First-principles data

* hexagonal ZrSiC2 (P63mc): DFT (PBE) me* 0.21 m₀
* wurtzite ZnTe (P63mc), (10-10) surface, 15.1 Å film: PET-OMAD-S (machine-learned potential) surface energy 0.28 J/m2; vs experiment: ZnTe (F-43m): surface energy 0.56 J/m² ((110) face, fracture energy, fracture experiments)
* Hf3Ta2C5 (Immm), B substituting for C (next to 2 Hf and 4 Ta), 10% B: DFT (r2SCAN) N(E) within ~0.4 eV of EF 0.212 states/eV per atom
* hexagonal HfMoN2 (P-6m2), (11-20) surface, slab thickness = 5.9 Å: DFT (PBE) WF 3.52 eV
* wurtzite CdS (P63mc), (10-10) surface, 14.3 Å film: DFT (PBEsol) ionization potential 5.93 eV; vs experiment: CdS (P63mc): ionisation energy 7.21 eV
* trigonal Y2CH2 (P-3m1), substitutional N on the C site, 1 of 6 replaced: DFT (PBEsol) ΔE_sub -3.33 eV
* hexagonal NbWSe4 (P-6m2), neutral W on the Nb site, supercell of 24 atoms: rev-vdW-DF2 (remark: doubtful) N(E) within ~0.4 eV of EF 0.312 states/eV per atom
* HfTiSi2 (Pmc21), (110) surface, 9.0 Å film: PW91 computed electronic band gap 0.00 eV
* cubic magnesium oxide (F-43m), (110) surface, slab thickness = 9.6 Å: DFT (LDA) mean NN distance 1.915 Å, film thickness measured between the outermost atomic centers 7.907 Å, minimum interatomic distance 1.859 Å
* tetragonal ordered Hf0.5Ti0.5N (P4/mmm), (110) surface, slab thickness = 4.4 Å: MACE-MPA-0 (machine-learned potential) surface energy 1.37 J/m2
* orthorhombic ordered TiSi0.5Ge0.5 (Pmmm), substitutional In on the Ge site, 1 of 8 replaced: DFT (PBEsol) N(E) within ~0.4 eV of EF 0.642 states/eV per atom
* triclinic Zr8CN7 (P-1): DFT (r2SCAN) N(E) within ~0.4 eV of EF 0.302 states/eV per atom
* orthorhombic In2GaPAs2 (Imm2), (100) surface, slab thickness = 6.3 Å: PW91 computed Eg^dir 0.960 eV
* tetragonal LaFeGe3 (I4mm), (100) surface, slab thickness = 8.6 Å: DFT (PBEsol) N(E) within ~0.2 eV of EF 0.688 states/eV per atom, spin polarization near the Fermi level -38.00 %, maximum local spin moment 1.962 Bohr magnetons
* orthorhombic ruthenium diboride, (100) surface, slab thickness = 8.5 Å: r2SCAN+D3(BJ)-ATM (remark: doubtful: it includes the strain energy of another functional's geometry) surface energy 2.92 J/m2
* monoclinic Ga3Al2P2As3 (Cm): DFT (PBEsol) unit-cell parameter a 6.826 Å, unit cell dimension b 3.958 Å, lattice constant c 16.25 Å, volumetric mass density 4.201 g cm⁻³, mean NN distance 2.400 Å, average distance from Ga to its 4 nearest neighbors 2.420 Å
* Li3FeF6 (P-31m), Ni substituting for Li (site 2 of 2), 1 in 9: optB88-vdW total spin magnetic moment of the cell 16 Bohr magnetons, maximum local spin moment 4.050 Bohr magnetons
* B1 scandium nitride, (001) surface, slab thickness = 9.0 Å: DFT (PBEsol) computed electronic band gap 0.00 eV; vs experiment: bulk ScN (Fm-3m): band gap 0.9 eV
* rhombohedral Cd2PI (R3m): DFT (PBEsol) lowest zone-center optical phonon frequency (negative if imaginary) 33.80 cm^-1
* monoclinic BiSb3Te6 (Cm): HSE03 computed HOMO-LUMO gap 0.134 eV
* orthorhombic ordered Ge0.5Si0.5O2 (Cmmm), neutral Si on the Ge site, 24-atom host supercell, chemical potentials taken from the elemental phases: PET-OMat-S (machine-learned potential) formation energy -2.91 eV
* monoclinic GaAl3PSb3 (Cm), (010) surface, slab thickness = 10.6 Å: DFT (PBEsol) surface energy 0.61 J/m2
* RuAl (R-3m), Ga substituting for Al, under -1.5% of biaxial strain in the (111) plane, 1 in 16: DFT (PBEsol) unit-cell parameter a 4.145 Å, lattice constant c 5.210 Å, mean distance between the dopant and its 8 nearest neighbours 2.554 Å, relative change in volume per atom 0.043 %
* cubic molybdenum (Im-3m), (110) surface, slab thickness = 11.1 Å: spline MEAM (force field) surface energy 2.62 J/m2; vs experiment: Mo (Im-3m): mean surface energy 2.6 J/m²
* trigonal HfTi2N3 (P-3m1), substitutional Zr on the Ti site, 1 of 8 replaced: DFT (PBEsol) N(E) within ~0.4 eV of EF 0.357 states/eV per atom
* monoclinic germanium phosphide (C2/m), atomically thin sheet, 3 layers thick: PBE+D3(BJ) cleaving energy 0.56 J/m2
* hexagonal tantalum nitride (P-6m2), (11-20) surface, slab thickness = 7.3 Å: PET-OMAD-S (machine-learned potential) surface energy 3.07 J/m2
* cubic thallium hexafluorosilicate (Fm-3m), neutral vacancy on the Tl sublattice, supercell of 36 atoms: r2SCAN+rVV10 computed largest eigenvalue gap in the neighborhood of the Fermi level 4.896 eV, computed HOMO-LUMO gap 0.184 eV
* trigonal ordered WS1.5Te0.5 (P3m1), neutral W interstitial, supercell of 24 atoms: DFT (LDA) computed HOMO-LUMO gap 0.000 eV
* trigonal Cd6Te5Se (P31m): DFT (PBE) computed Eg^dir 0.507 eV
* fluorite-type cobalt disilicide (Fm-3m), (111) surface, slab thickness = 15.3 Å: DFT (PBEsol) WF 5.15 eV; vs experiment: CoSi2 (Fm-3m): work function 4.55 eV (polycrystal)
* tetragonal La3Te2S (I4/mmm): r2SCAN+D3(BJ)-ATM computed electronic band gap 0.00 eV